Computed values

At the hybrid DFT (HSE06) level, O on Ge's site in diamond-cubic Ge (Fd-3m) shows a dNN(O–Ge) at q = 0 of 1.88 Å, an O off-site displacement, q = 0 of 0.67 Å, a dNN(O–Ge) at q = -1 of 1.84 Å, an O off-site displacement, q = -1 of 1.02 Å, a dNN(O–Ge) at q = -2 of 1.82 Å and an O off-site displacement, q = -2 of 1.36 Å.